DFT results

1. CaNb3O8 (space group Cm): DFT (r2SCAN) Nb–neighbour distance averaged over the 5 closest atoms 1.991 Å
2. TiTaNb3C4 (space group Cm): DFT (r2SCAN) Nb–neighbour distance averaged over the 5 closest atoms 2.215 Å, Ta–neighbour distance averaged over the 5 closest atoms 2.204 Å